crystal  symmetry  system  method  remark  result
V2SnC MAX phase  P63/mmc  -  r²SCAN  the magnetic order is undecided  maximum on-site magnetic moment 0.31 μB; J_s 0.00 T; absolute spin polarisation at the Fermi level 0.00 %; energy gain of the FM state over the most stable alternative spin configuration -1 meV per magnetic atom
Cu₃TaSe₂S₂  Cmm2  -  HSE  -  calculated smallest valence-to-conduction band separation at the same k-point 3.14 eV
K₂DyCl₅  Pnma  -  r2SCAN+rVV10  -  shear modulus μ 15 GPa; E-modulus 37 GPa
In₂Si₂O₇ (indium pyrosilicate)  C2/m  -  Boltzmann equation in r2SCAN  -  wave-like tunneling fraction of the lattice thermal conductivity at 300 K from the Boltzmann transport equation with r2SCAN 2.78 %; κ_L anisotropy (max/min) at 300 K from the r²SCAN phonon BTE 1.39; lattice thermal conductivity along the least conductive direction at 300 K (BTE, r2SCAN) 7.82 W/(m·K); average phonon linewidth-to-frequency ratio at 300 K from the Boltzmann transport equation with r2SCAN 1.65 %; average lattice thermal conductivity at 300 K (r2SCAN) 9.29 W/(m·K)
Fe₅Ge₂B  I4/mcm  -  r²SCAN  -  ΔE_f -0.01 eV atom⁻¹
Au₄GeO₄  P4₂/n  -  r²SCAN  -  a-axis lattice thermal conductivity at 300 K (r2SCAN, phonon BTE) 2.46 W/(m·K); κ_lat,b (300 K, BTE, r2SCAN) 2.46 W/(m·K); phonon thermal conductivity along the c axis at 300 K from r2SCAN Boltzmann transport calculations 1.81 W/(m·K); phonon mean free path at 50% cumulative lattice thermal conductivity at 300 K (BTE, r2SCAN) 24.1 nm; Tr(κ_L)/3 of the isotopically pure material at 300 K (BTE, r2SCAN functional) 2.27 W/(m·K); 4-phonon to total scattering rate ratio for heat-carrying modes (phonon BTE, r2SCAN, 300 K) 14.2 %
Ba₃SnN  P2₁/c  temperature: 300  Boltzmann equation in the hybrid HSE06  -  mean relative phonon linewidth at 300 K (HSE06) 5.4 %; off-diagonal fraction κ_OD/κ_L at 300 K from phonon Boltzmann transport at the HSE06 level 29.77 %
Rb₄BaOF₄  I4/m  -  r²SCAN  -  crystallographic density D_x 2.95 g/cc; cohesive energy (E_coh) 3.81 eV atom⁻¹